First-principles data

crystal	symmetry	system	theory	result
Au2Ba5N2	C2/m	Au-197 Mossbauer data	r²SCAN+rVV10	gold quadrupole splitting Δ -1.25 mm/s; Vzz at the Au nucleus -11.7 ×10²¹ V/m²; (Vxx − Vyy)/Vzz at the Au site 0.20
TaMoIrPt	Pmmm	193Ir Mössbauer spectrum	r2SCAN	iridium quadrupole splitting Δ -1.32 mm/s; Vzz at the Ir nucleus -8.54 ×10²¹ V/m²; (Vxx − Vyy)/Vzz at the Ir site 0.19
Ca2Co2RhIr2B4	Fmmm	193Ir Mössbauer spectrum	r2SCAN	iridium quadrupole splitting Δ 3.72 mm/s; Vzz at the Ir nucleus 24.0 ×10²¹ V/m²; (Vxx − Vyy)/Vzz at the Ir site 0.17
CrIrP	Pnma	193Ir Mössbauer spectrum	r2SCAN	iridium quadrupole splitting Δ -1.61 mm/s
IrRh2Sc4	R-3m	Ir-193 Mossbauer data	r2SCAN	iridium quadrupole splitting Δ -0.23 mm/s; Vzz at the Ir nucleus -1.47 ×10²¹ V/m²; (Vxx − Vyy)/Vzz at the Ir site 0.00
Au6Ba2Ga	P-3m1	Au-197 Mossbauer data	r2SCAN	gold quadrupole splitting Δ 1.43 mm/s; Vzz at the Au nucleus 11.9 ×10²¹ V/m²; (Vxx − Vyy)/Vzz at the Au site 0.91
AuCa4InN2	Amm2	Au-197 Mossbauer data	r2SCAN	gold quadrupole splitting Δ -3.72 mm/s; Vzz at the Au nucleus -34.7 ×10²¹ V/m²; (Vxx − Vyy)/Vzz at the Au site 0.26
Ga4IrSr	Cmcm	Ir-193 Mossbauer data	r2SCAN	iridium quadrupole splitting Δ 1.40 mm/s; Vzz at the Ir nucleus 8.75 ×10²¹ V/m²; (Vxx − Vyy)/Vzz at the Ir site 0.46